Ga3SeS2 (space group Cm), two-dimensional crystal, 2 layers by rVV10 (remark: doubtful) → conduction band minimum below the vacuum level 4.33 eV
Sc2GaAlN4 (space group C2/m), (010) surface, 7.7 Å film by EV93 → conduction band minimum below the vacuum level 2.26 eV
Mg3La, thin (0001)-oriented layer, about 8 Å thick, with Sc for the outermost La by DFT-PBEsol → average nearest-neighbor distance 3.155 Å, vertical height h between the lowest and highest atoms 5.192 Å, distance from a substituted site to the nearest host atom in the film 3.052 Å
Ti3Ni4As4 (space group I-42m), P at the As position (site 2 of 2), 1 in 12 by GW (G₀W₀@PBEsol) → theoretical widest gap in the density of states around E_F 0.969 eV, theoretical energy gap between occupied and unoccupied states 0.969 eV
La2PdGa10, (101) film, about 13 Å thick (on the ordered crystal's own axes), with Ge for the outermost Ga by HSE12s → work function Φ 4.16 eV
Y3NiGa3Si2 (space group P-62m) by hybrid DFT (HSE06) → theoretical E_g 0.00 eV
MgTiRh4Zn2 (space group P4/mmm), Ga at the Zn position (site 1 of 2), 1 in 8 by r2SCAN+SOC → energy of substitution -1.04 eV
LaPbO2Cl(010) surface (space group P2_1/m), 8.2 Å film by DFT-PBEsol → conduction band minimum below the vacuum level 1.85 eV
GaB4As3PSb (space group P1) by PET-OMAD-S (machine-learned potential) → volume 15.4 A^3/atom
RbKS(110) surface (space group Pnma), 10.6 Å film by DFT-PBEsol → conduction band minimum below the vacuum level 1.34 eV
CoAlCl6, Rh at the Co position in a sheet, 1 in 4 by PBEsol+U → conduction band minimum below the vacuum level 5.38 eV
CdI2 (space group P-3m1), two-dimensional crystal, 1 layer by HSE06+D3 → ionization potential (IP) 7.01 eV
Sn3O4 (space group P2_1/c), Mo at the Sn position (3-fold site), 1 in 12 by r2SCAN+rVV10 → theoretical energy gap between occupied and unoccupied states 0.000 eV
Zr2PdAl2 (space group P4/mbm) by DFT (r2SCAN) → D(E) averaged from about 0.2 eV below to about 0.2 eV above E_F 0.394 states/eV per atom
Ni6In2N (space group P4/mmm), neutral vacancy on the Ni sublattice (13-fold site), 36-atom cell, from the pure elements by hybrid DFT (HSE06) (remark: doubtful: it includes the strain energy of another functional's geometry) → formation enthalpy 0.71 eV
Ca3PtZn8 (space group R-3m), In substituting for Zn (6-fold site), 1 in 32 by DFT-PBEsol → energy of substitution 0.25 eV